First-principles data

crystal & space group & functional & formation energy from the elements [eV per atom] \\
\hline
HfNb$_4$C$_2$N$_3$ & No. 160 & PET-OMat-S (machine-learned potential) & -0.94 \\